Simulation summary

HfO2(001) (monoclinic, clean surface), surface Hf atom (bonded to 6 O, and to F of the adsorbate; 1.1 Å below the adsorbate-free surface's top heavy atom; Hf-O 1.97 to 2.62 Å, Hf-adsorbate F 2.16 Å) beside reacted hexafluorobutadiene (split into C4F4 (on Hf and O) and 2 × F (on Hf)), adsorbate coverage of 0.95 per nm²
functional: r²SCAN ΔSCF on r²SCAN+rVV10 geometries
remark: its lab check passed, but had no case like this; the surface is metastable, as it has a lower form; its calibration, in a metal, may not carry over; other products may be lower; less sure for a transition metal in a compound
core-level Hf 4f7/2 binding energy (from the vacuum level of the adsorbate-free surface, calibrated to one measured line): 21.82 eV